Computed values

1. Rh2Au3Zn4 (space group P-3m1, No. 164): PET-OMat-S (machine-learned potential) (remark: without LO-TO splitting) highest zone-center phonon frequency 190 cm⁻¹